[PET-OMAD-S (machine-learned potential)] Cd2Hg2Mg5ZnSe10 (Pm): formation energy from the elements = -0.8 eV per atom
[DFT-PBEsol] Nb3Rh7 (C2/m, #12): formation energy from the elements = -0.5 eV per atom
[r2SCAN+D3(BJ)] Ga2SeS (Cm, #8): formation energy from the elements = -0.8 eV per atom
[DFT-PBEsol] Nb4Pd8TlInGa2 (Fmmm, #69): formation energy from the elements = -0.4 eV per atom
[DFT-HSE06] NiNb2S6 (C2/m, #12), 2D form, 1-layer (remark: doubtful: it includes the strain energy of another functional's geometry): formation energy from the elements = -1.0 eV per atom
[r2SCAN+D3(BJ)] RbScO2 (I-42d, #122): formation energy from the elements = -3.0 eV per atom
[DFT-PBEsol] Sr2SnBiO6 (Fm-3m, #225): formation energy from the elements = -2.0 eV per atom
[DFT-r2SCAN] CoPTe (P21/c, #14): formation energy from the elements = -0.3 eV per atom